Simulation summary

crystal, space group, case, theory, result
Zn4SeS3, P-43m, "W on Zn's site, an ordered alloy", HSE06, "shortest W–S bond length, q = +2 2.31 Å; W dopant offset from the lattice site at q = +2 0.03 Å; shortest W–S bond length, q = +1 2.35 Å; W dopant offset from the lattice site at q = +1 0.21 Å; shortest W–S bond length, q = 0 2.37 Å; W dopant offset from the lattice site at q = 0 0.41 Å"
Ge4SeS3, P-1, "W on Ge's site, an ordered alloy, on the 2i site with 3 S neighbours at a mean 2.44 Å", r2SCAN+rVV10, "shortest W–S bond length, q = -2 2.42 Å; W dopant offset from the lattice site at q = -2 0.84 Å"
stibnite Sb2S3, Pnma, "W on Sb's site, on the 4c site with 5 S neighbours at a mean 2.70 Å", r2SCAN+rVV10, "shortest W–S bond length, q = 0 2.44 Å; W dopant offset from the lattice site at q = 0 0.28 Å; shortest W–S bond length, q = -2 2.42 Å; W dopant offset from the lattice site at q = -2 0.29 Å"